formula & case & functional & remark & average change in bond vectors upon doping, cation layer 1 counted from the polarization-positive face [Å] & average change in bond vectors upon doping, cation layer 2 counted from the polarization-positive face [Å] & average change in bond vectors upon doping, cation layer 3 counted from the polarization-positive face [Å] & average change in bond vectors upon doping, cation layer 4 counted from the polarization-positive face [Å] & average change in bond vectors upon doping, cation layer 5 counted from the polarization-positive face [Å] & average change in bond vectors upon doping, cation layer 6 counted from the polarization-positive face [Å] \\
\hline
Pca2_1 Hf$_{0.5}$Zr$_{0.5}$O$_2$ (111) slab in vacuum (6 cation layers) & polar axis c, Hf and Zr in alternate planes, with 1 × (OH⁻ added on the positive face and H⁺ added on the negative face), doped with 2 N for O and 1 O vacancy per 45 Å² cell, dopants in the middle layers & r2SCAN+rVV10 & not checked against measurements & 0.03 & 0.14 & 0.59 & 0.31 & 0.07 & 0.01 \\